Crystal  Case  Theory  Remark  Result
gas-phase oxidative addition of HI to RhCl(CO) to form RhHClI(CO)  -  CCSD(T)//ωB97X-D3(BJ)  the same calculation in ωB97M-V missed its lab check on activation energies; its basis overbinds saddles with such heavy atoms, so the barrier is probably too low  activation enthalpy ΔH‡ at 298 K for the singlet pathway from isolated reactants -59.2 kJ mol⁻¹
gas-phase reaction La(iPr-fmd)3 + H2O → La(OH)(iPr-fmd)2 + HiPr-fmd  iPr-fmd: N,N'-diisopropylformamidinato  ωB97M-V//PBE0-D3(BJ)  not checked against measurements; the saddle lies below the separated products; the reactants first form a complex; the barrier from the reactants' complex may be much higher  ΔH‡ (298 K), one step, relative to separated reactants -59.6 kJ mol⁻¹; Δ‡G (one step, 298 K, 1 bar, from separated reactants) -11 kJ mol⁻¹; Δ‡G (one step, 500 K, 1 bar, from separated reactants) 21 kJ mol⁻¹; Δ‡G (one step, 700 K, 1 bar, from separated reactants) 53 kJ mol⁻¹
gas-phase reaction Hf(CH3O)3Cp + cyclo[NHSiH2NHSiH2] → Hf(cyclo[NSiH2NHSiH2])(CH3O)2Cp + CH3OH  second reactant: a molecular model of a silazane ring of two Si; surface modeled: silicon nitride  ωB97M-V//ωB97X-D3(BJ)  not checked against measurements; the saddle lies below the separated products; a structure keeps a stray imaginary mode  activation enthalpy ΔH‡ at 298 K for the singlet pathway from isolated reactants 33.3 kJ mol⁻¹
gas-phase reaction Al(OtBu)3 → Al(OH)(OtBu)2 + Me2C=CH2  -  ωB97M-V//PBE0-D3(BJ)  not checked against measurements  ΔH^‡(298 K), single step 249.2 kJ mol⁻¹; Gibbs free energy of activation at 298 K and 1 bar (one step) 244 kJ mol⁻¹; Gibbs free energy of activation at 500 K and 1 bar (one step) 241 kJ mol⁻¹; Gibbs free energy of activation at 700 K and 1 bar (one step) 237 kJ mol⁻¹